{"formula": "Ru", "sg": "P6_3/mmc, no. 194", "case": "ordered alloy with Re substituting for 1 of 16 Ru atoms, neutral Ru15Re cell of symmetry P-6m2, in tension along [0001], other stresses relaxed", "xc": "RPBE", "remark": "not checked against measurements; earlier instabilities weren't tested; the pure host has one before its peak; too small to tell from the k-mesh's error", "change in ideal tensile strength relative to the pure host [%]": 0.0}